First-principles data

Compound & Space group & System & Functional & Compression modulus [GPa] \\
\hline
WTa5Ti2 & P-4m2 & - & MACE-MPA-0 (machine-learned potential) & 161 \\
CoPd3 & Cmmm, #65 & - & HSE06 & 152 \\
Cd3MgSeTe3 & Cm, #8 & - & PET-OMAD-S+D3(BJ) (machine-learned potential) & 45 \\
Cu2Pd5Sb & I4/mmm, #139 & - & PET-OMat-S (machine-learned potential) & 150 \\
Ni4ScZn & F-43m, #216 & - & SevenNet-l3i5 (machine-learned potential) & 162 \\
HgIrLi2 & I4/mmm, #139 & - & PET-OMat-S (machine-learned potential) & 86 \\
Al2Te3 (aluminium telluride) & Imm2, #44 & on the lattice of Ga2Te3 & CHGNet 0.3.0 (machine-learned potential) & 20 \\
Ta5Ag3 & Cmm2 & - & PET-MAD-S 1.6 (machine-learned potential) & 143 \\
H5InK2 & P4/mmm, #123 & - & PBEsol & 18 \\
CaCl6Hf & R-3, #148 & - & LDA & 32 \\
MoPt3 & P6_3/mmc, #194 & - & r2SCAN & 285 \\
CuGa3As2Se2 & P-4m2 & - & r2SCAN & 71 \\
Ir2MgSn2 & P-3m1, #164 & - & SevenNet-l3i5 (machine-learned potential) & 121 \\
TaFeRh6 & P4/mmm & - & SevenNet-l3i5 (machine-learned potential) & 231 \\
CoTe (cobalt(II) telluride) & I4/m, #87 & - & r2SCAN & 98 \\
AsK2Li & Cmcm, #63 & - & PBEsol & 18 \\